With HSE06, we obtain for TaZrCN (No. 160) a density of electronic states g(E) within roughly 0.2 eV on either side of the Fermi level of 0.250 states/eV per atom and an average vF of 8.706 10⁵ m/s.
Calculations on Ni4Au (No. 166) (pressurized to 6 GPa) with HSE06 (remark: doubtful: the cell isn't fully relaxed) yield a density of electronic states g(E) within roughly 0.2 eV on either side of the Fermi level of 0.450 states/eV per atom, a spin polarization near the Fermi level of -52.18 % and a largest local magnetic moment (spin contribution) of 1.039 μB.
Calculations on Ag2Rh5 (I4/mmm) (+1% uniaxial strain along [001]) with AM05 yield a density of electronic states g(E) within roughly 0.2 eV on either side of the Fermi level of 1.184 states/eV per atom.
Calculations on IrAg2In3 (No. 10) with r2SCAN yield a density of electronic states g(E) within roughly 0.2 eV on either side of the Fermi level of 0.389 states/eV per atom.
Calculations on LaRhNiP2 (No. 119) with WC yield a density of electronic states g(E) within roughly 0.2 eV on either side of the Fermi level of 0.764 states/eV per atom.
With PBEsol, we obtain for Ta3NbMo2 (P4/mmm) a density of electronic states g(E) within roughly 0.2 eV on either side of the Fermi level of 0.931 states/eV per atom, a Voigt–Reuss–Hill shear modulus of 64.82 GPa, a modulus of elasticity (Hill average) of 177.4 GPa, an elastic modulus C11 of 347.9 GPa, an elastic modulus C12 of 163.7 GPa and an elastic modulus C13 of 167.0 GPa.
Calculations on cubic BaNbO3 with PBEsol yield a density of electronic states g(E) within roughly 0.2 eV on either side of the Fermi level of 0.244 states/eV per atom, an isotropically averaged Drude plasma energy of 4.772 eV and a mean ρ0 × λ over crystal directions of 15.09 10⁻¹⁶ Ω m².
With PBEsol, we obtain for Ti2CuB2 (No. 127) a density of electronic states g(E) within roughly 0.2 eV on either side of the Fermi level of 0.555 states/eV per atom, a Voigt–Reuss–Hill shear modulus of 124.8 GPa, a modulus of elasticity (Hill average) of 311.9 GPa, an elastic modulus C11 of 300.2 GPa, an elastic modulus C12 of 131.1 GPa and an elastic modulus C13 of 180.3 GPa.
With MS-B86bl, we obtain for CaCu2Ag2 (No. 139) a density of electronic states g(E) within roughly 0.2 eV on either side of the Fermi level of 0.365 states/eV per atom.
With r2SCAN, we obtain for Ti2TaVC4 (No. 166) a density of electronic states g(E) within roughly 0.2 eV on either side of the Fermi level of 0.318 states/eV per atom.
With SOGGA, we obtain for Mg7Sn (No. 225) (remark: doubtful: the k-mesh, or the interpolation on it, may be too coarse) a density of electronic states g(E) within roughly 0.2 eV on either side of the Fermi level of 0.465 states/eV per atom.
Calculations on TiPt6Pd (No. 123) (pressurized to 15 GPa) with r2SCAN yield a density of electronic states g(E) within roughly 0.2 eV on either side of the Fermi level of 0.809 states/eV per atom.
Calculations on TiTa2WN4 (No. 156) with HSE06 yield a density of electronic states g(E) within roughly 0.2 eV on either side of the Fermi level of 0.163 states/eV per atom.
Calculations on B2 rhodium aluminide (biaxial ε∥ = -3%, (110) plane) with HSE03 yield a density of electronic states g(E) within roughly 0.2 eV on either side of the Fermi level of 0.195 states/eV per atom, an average vF of 7.124 10⁵ m/s, an elastic strain energy of 34.18 meV/atom and an average in-plane normal stress (+ tensile, − compressive) of -14.91 GPa.
With WC, we obtain for TaNbMoAl (No. 99) a density of electronic states g(E) within roughly 0.2 eV on either side of the Fermi level of 0.656 states/eV per atom and an average vF of 3.389 10⁵ m/s.
With rev-vdW-DF2, we obtain for CaRh3Ga2 (No. 191) (at the lattice parameters of LaRh3Ga2) (remark: doubtful) a density of electronic states g(E) within roughly 0.2 eV on either side of the Fermi level of 0.552 states/eV per atom.
With vdW-DF3-opt2, we obtain for SnGeSi (No. 164) a density of electronic states g(E) within roughly 0.2 eV on either side of the Fermi level of 0.038 states/eV per atom.
Calculations on Nb2TaMo (C2/m) with r2SCAN+SOC yield a density of electronic states g(E) within roughly 0.2 eV on either side of the Fermi level of 1.092 states/eV per atom and an average vF of 5.420 10⁵ m/s.
Calculations on RuRh3Ga4 (P4/mmm) with PBEsol yield a density of electronic states g(E) within roughly 0.2 eV on either side of the Fermi level of 0.263 states/eV per atom, a Voigt–Reuss–Hill shear modulus of 90.41 GPa, a modulus of elasticity (Hill average) of 238.0 GPa, an elastic modulus C11 of 331.1 GPa, an elastic modulus C12 of 162.2 GPa and an elastic modulus C13 of 152.8 GPa.
With mTASK, we obtain for TiAuIn2 (P4/mmm) (-1.2% uniaxial strain along [001]) a density of electronic states g(E) within roughly 0.2 eV on either side of the Fermi level of 0.517 states/eV per atom and an average vF of 4.798 10⁵ m/s.
Calculations on HfScZn2 (Fm-3m) with LDA yield a density of electronic states g(E) within roughly 0.2 eV on either side of the Fermi level of 0.923 states/eV per atom and an average vF of 2.493 10⁵ m/s.
Calculations on Ca2AgY (No. 99) with HISS+SOC yield a density of electronic states g(E) within roughly 0.2 eV on either side of the Fermi level of 0.906 states/eV per atom and an average vF of 3.275 10⁵ m/s.
Calculations on LaRh2Si2N (No. 139) (biaxial ε∥ = +3%, (100) plane) with HSE06 yield a density of electronic states g(E) within roughly 0.2 eV on either side of the Fermi level of 0.289 states/eV per atom, an elastic strain energy of 23.51 meV/atom and an average in-plane normal stress (+ tensile, − compressive) of 7.787 GPa.
Calculations on CaHfSb2 (No. 160) (at the lattice parameters of CaTiSb2) with HSE12 yield a density of electronic states g(E) within roughly 0.2 eV on either side of the Fermi level of 0.173 states/eV per atom and an average vF of 6.496 10⁵ m/s.
With LAK, we obtain for SrNi2Cu3 (No. 191) (remark: doubtful) a density of electronic states g(E) within roughly 0.2 eV on either side of the Fermi level of 0.535 states/eV per atom.
Calculations on Ta2WMoN4 (No. 25) with HSE06 yield a density of electronic states g(E) within roughly 0.2 eV on either side of the Fermi level of 0.341 states/eV per atom.
Calculations on Nb2Ta2CN3 (No. 6) with optB88-vdW yield a density of electronic states g(E) within roughly 0.2 eV on either side of the Fermi level of 0.408 states/eV per atom.
With r2SCAN, we obtain for TiMoS3Se (No. 156) a density of electronic states g(E) within roughly 0.2 eV on either side of the Fermi level of 0.350 states/eV per atom.
With r2SCAN+rVV10, we obtain for Sr2Zn2In2Al3Ga (No. 5) a density of electronic states g(E) within roughly 0.2 eV on either side of the Fermi level of 0.248 states/eV per atom.
With MS0, we obtain for RbSrMg4 (F-43m) (on the lattice of BaSrMg4) (remark: doubtful) a density of electronic states g(E) within roughly 0.2 eV on either side of the Fermi level of 0.786 states/eV per atom.
With PBEsol, we obtain for Mo2Ta2C3 (No. 12) a density of electronic states g(E) within roughly 0.2 eV on either side of the Fermi level of 0.408 states/eV per atom.
Calculations on CaCu2Sn2 (C2/m) with LDA yield a density of electronic states g(E) within roughly 0.2 eV on either side of the Fermi level of 0.363 states/eV per atom, a Voigt–Reuss–Hill shear modulus of 31.65 GPa, a modulus of elasticity (Hill average) of 83.18 GPa, a Voigt-Reuss-Hill Poisson ratio ν_VRH of 0.314, an aggregate compressional wave velocity VP of 4.176 km/s and a shear sound speed (polycrystalline) of 2.174 km/s.